| Crystal | System | Functional | Remark | Areal number density of film Hf to electrode Ti contacts [per nm²] | d_min(Hf_film–Ti_electrode) [Å] | Average Hf–Ti contact length (Hf in the film, Ti in the electrode) [Å] |
|---|---|---|---|---|---|---|
| shorted capacitor of polar (Pca21) Hf0.5Zr0.5O2 (001) on Ti-ended TiN(111) and under Al(111) | 8 cation planes thick, ordered alloy, rock-salt TiN and fcc Al strained to fit the film, abrupt single-domain model, polarization counted from cubic fluorite, polarized toward the top interface, at the interface that the polarization points away from | r2SCAN+rVV10 | not checked against measurements; the top electrode is strained by up to 6.9%; an electrode reconstructed | 13.9 | 2.96 | 3.48 |